First-principles data

a shorted capacitor of polar (Pca21) Hf0.5Zr0.5O2 (001) between Mo(110) electrodes, 8 cation planes thick, ordered alloy, bcc Mo strained to fit the film, single domain, polarization counted from cubic fluorite, with Ge in place of all the outermost cations at its top interface, polarized toward the top interface, planes counted from the interface that the polarization points away from / r2SCAN+rVV10 (remark: not checked against measurements; an interface reacted) / density of states at the Fermi level in cation plane 1 0.10 per eV per cation / density of states at the Fermi level in cation plane 2 0.0060 per eV per cation / density of states at the Fermi level in cation plane 3 0.00035 per eV per cation / density of states at the Fermi level in cation plane 4 3.9e-05 per eV per cation / density of states at the Fermi level in cation plane 5 0.00024 per eV per cation / density of states at the Fermi level in cation plane 6 0.0017 per eV per cation